Q: What does DFT-r2SCAN give for Y5S6 [C2/m] (+3.38% shear strain between [010] and [001])?
A: The mean distance to the nearest neighbour is 2.723 Å, the shortest distance from Y to its first shell of neighbours is 2.711 Å and the longest distance from Y to its first shell of neighbours is 2.795 Å.

Q: What does DFT-r2SCAN give for V3B4 [Immm] (+1.5% shear strain between [001] and [010])?
A: The mean distance to the nearest neighbour is 1.948 Å, the shortest distance from V to its first shell of neighbours is 2.197 Å and the longest distance from V to its first shell of neighbours is 2.366 Å.

Q: What does DFT-HSE06 give for Bi4Pt4Zr2Hf [No. 121] (+1.12% [100]/[001] shear strain)?
A: The mean distance to the nearest neighbour is 2.732 Å, the shortest distance from Zr to its first shell of neighbours is 2.748 Å and the longest distance from Zr to its first shell of neighbours is 2.762 Å.

Q: What does DFT-HSE06 give for Pb6SiO8 [No. 216] (in the unit cell of Sn6SiO8)?
A: The mean distance to the nearest neighbour is 1.985 Å and the mean distance from the Pb site to its 2 nearest neighbours is 2.160 Å.

Q: What does DFT-PBEsol give for Rb2Cd2PAs [P3m1] (on the lattice of Rb2Ge2PAs)?
A: The mean distance to the nearest neighbour is 2.727 Å and the mean distance from the Cd site to its 3 nearest neighbours is 2.452 Å.

Task: estimate the DFT-r2SCAN result for CuBa3 [No. 65] (in the unit cell of Ba3Ni).
Answer: mean distance to the nearest neighbour 3.150 Å and mean distance from the Cu site to its 6 nearest neighbours 3.156 Å

Q: What does DFT-r2SCAN give for Cd2Cu4SiGeS8 [No. 38] (in the unit cell of Cu4Zn2SiGeS8)?
A: The mean distance to the nearest neighbour is 2.223 Å and the mean distance from the Cd site to its 4 nearest neighbours is 2.479 Å.

Task: estimate the DFT-r2SCAN result for Cr3V3Ge2 [No. 25] (+3% [010]/[001] shear strain).
Answer: mean distance to the nearest neighbour 2.369 Å, shortest distance from V to its first shell of neighbours 2.305 Å and longest distance from V to its first shell of neighbours 2.877 Å

Task: estimate the DFT-r2SCAN result for FeRuCaP2 [No. 119] (in the unit cell of SrRuFeP2).
Answer: mean distance to the nearest neighbour 2.462 Å and mean distance from the Ca site to its 16 nearest neighbours 3.360 Å

Q: What does DFT-HSE06 give for Y4Ag4Se3STe4 [Pm] (+3.6% shear strain between [001] and [010])?
A: The mean distance to the nearest neighbour is 2.813 Å, the shortest distance from Se to its first shell of neighbours is 2.762 Å and the longest distance from Se to its first shell of neighbours is 3.414 Å.

Q: What does DFT-r2SCAN give for LuCuO3 [Pm-3m] (on the lattice of LaCuO3)?
A: The mean distance to the nearest neighbour is 2.081 Å and the mean distance from the Lu site to its 12 nearest neighbours is 2.717 Å.

Q: What does DFT-r2SCAN give for SnCoCuSe4 [No. 74] (in the unit cell of CuCoSnS4)?
A: The mean distance to the nearest neighbour is 2.319 Å and the mean distance from the Se site to its 4 nearest neighbours is 2.408 Å.